* GeSi$_{5}$N$_{8}$ (Pm, no. 6), [010]–[001] shear strain: +6.75%: LDA effective mass of electrons 0.51 m_e
* yttrium(III) oxide (P2$_{1}$/m, no. 11): GGA-PBEsol effective mass of electrons 0.99 m_e
* ScSbO$_{4}$ (Cmmm, no. 65): GGA-PBE (remark: doubtful: the differences between the cells may be largely numerical noise or rounding) effective mass of electrons 0.33 m_e
* indium aluminum phosphide (In$_{5}$AlP$_{6}$) (Cm, no. 8), +1.5% axial strain in the [001] direction: RPBE effective mass of electrons 0.09 m_e
* TiSi$_{5}$N$_{8}$ (I$\bar{4}$, no. 82): GFN1-xTB (tight binding) effective mass of electrons 3.92 m_e
* sodium lithium sulfide (Na$_{5}$LiS$_{6}$) (Amm2, no. 38): WC effective mass of electrons 0.33 m_e
* zinc-blende germanium carbide (F$\bar{4}$3m, no. 216), biaxially strained by -2.25% in the (110) plane, cell otherwise fixed: GLLB-SC effective mass of electrons 0.32 m_e
* Sr2HfSnO6 (Fm-3m): revTPSS effective mass of electrons 0.33 m_e
* 15R-carborundum, biaxially strained by +0.75% in the (0001) plane: GFN1-xTB (tight binding) effective mass of electrons 0.56 m_e; vs measured: unstrained SiC (15R, R3m): electron mass 1 m_e
* AlB3N4 (Imm2), at 1 GPa: r²SCAN effective mass of electrons 0.65 m_e
* SnBiSbTe$_{4}$, freestanding sheet: WC effective mass of electrons 0.10 m_e
* KBr (Fm-3m), on the lattice of KCl: PBE+SOC effective mass of electrons 0.36 m_e; vs measured: unstrained KBr (Fm-3m): electron mass 0.7 m_e (polaron mass, low temperature, cyclotron resonance)
* BaPbHfZrO$_{6}$ (I$\bar{4}$, no. 82): r²SCAN (remark: doubtful) effective mass of electrons 0.46 m_e
* lanthanum yttrium lutetium oxide (La$_{2}$YLuO$_{6}$) (Pm, no. 6): GGA-PBE effective mass of electrons 1.35 m_e
* ScGe$_{2}$SbSe$_{5}$ (P3m1, no. 156): LDA (remark: doubtful) effective mass of electrons 0.30 m_e
* GaAl$_{3}$P$_{3}$As (R3m, no. 160), +3% axial strain in the [0001] direction: GGA-PBEsol effective mass of electrons 0.33 m_e